Simulation summary

Within HISS, Sc incorporated on the Y sublattice in C-type yttrium oxide (Y sublattice position coordinated by 6 O atoms, mean separation 2.28 Å, total spin magnetization 0 μB (charge state 0), 1 μB (charge state -1)) (remark: the host also self-traps holes; such values missed their lab check) is found to have a vertical emission energy if radiative (hole capture at charge -1) of 4.70 eV.

Within r²SCAN, the complex formed by a native C interstitial and O at an interstitial site in 4H-silicon carbide (P6₃mc) (net magnetization 0 μB (q = +2), 1 μB (q = +1)) (remark: such energies were too low in their lab check) is found to have a vertical emission energy if radiative (electron capture at charge +2) of 1.43 eV, a vertical photoionization energy (electron release from charge +1) of 2.23 eV, a vertical emission energy if radiative (hole capture at charge +1) of 0.38 eV and a vertical photoionization energy (hole release from charge +2) of 1.18 eV.